Computed values

TaCp(NH)(CO) adsorbed on N-terminated ε-TaN(10-11) by rev-vdW-DF2 => minimum adsorbate–surface Ta–N distance 2.19 Å, minimum Ta(ads)-Ta(surf) bond distance 2.88 Å, minimum adsorbate–surface C–Ta distance 2.21 Å, minimum adsorbate–surface O–Ta distance 2.06 Å, minimum adsorbate–surface N–Ta distance 2.15 Å, length of the longest Ta-C bond within the adsorbed species 2.43 Å